Formula & Symmetry & System & Theory & ΔE vs. the undeformed cell [meV/atom] & Average of the two in-plane principal stresses (tension taken as positive) [GPa] \\
\hline
Ti2VPtN & P4/mmm & -1.5% biaxial strain in the (110) plane & PET-OMAD-S (machine-learned potential) & 7.306 & -6.282 \\